[r2SCAN meta-GGA] TaAs2 (C2/m), under uniaxial strain of -3% in the [010] direction: distance from tantalum to the furthest atom in its first coordination sphere = 3.319 Å, strain averaged over the two transverse directions = 0.608 %